Calculated properties

Calculations on Cd$_2$Ti (P6/mmm) with optB88-vdW yield an average volume per atom of 19.7 Å3/atom.

With r²SCAN, we obtain for Si3C (Imm2) (-1.5% biaxial strain in the (001) plane) a N(E) within ~0.2 eV of E$_F$ of 0.123 states/eV per atom, an energy difference ΔE with respect to the unstrained lattice of 5.498 meV/atom and a mean in-plane stress σ$_∥$ (positive = tensile) of -3.900 GPa.

Calculations on TiSeTe (P-3m1) with r²SCAN+rVV10 (remark: without LO-TO splitting) yield a highest Γ-point phonon frequency of 299 cm^-1.

Calculations on TaMoN2 (Cmc21) with LAK yield a N(E) within ~0.2 eV of E$_F$ of 0.444 states/eV per atom.

Calculations on Al$_5$As$_2$Bi$_3$ (R3m) (at the lattice parameters of Al$_5$As$_2$Sb$_3$) with r²SCAN yield a lowest Γ-point phonon frequency excluding acoustic modes (imaginary reported as negative) of 27.60 cm^-1.

Calculations on Cd$_3$Co$_2$Ni (P4/mmm) (at the lattice parameters of NiCo$_2$Al$_3$) with r²SCAN yield a magnetic moment per atom of 0.33 μB/atom.

With GGA-PBEsol, we obtain for GeSiC (Imm2) (ε_[100] = +3%, uniaxial) (remark: without LO-TO splitting) a highest Γ-point phonon frequency of 647 cm^-1.

Calculations on Ga$_5$P$_4$Sb (Cm) with N12 (remark: doubtful) yield a direction-averaged hole mass m$_h$ (harmonic mean) of 0.296 m_0.